Computed values

- rhombohedral ordered Sc$_{0.5}$In$_{0.5}$N [#166]: PBE static dielectric constant 48.7
- CdBi$_{2}$Te$_{4}$, two-dimensional (2D) nanosheet, on the lattice of MnBi2Te4: HSE06 electron affinity 4.23 eV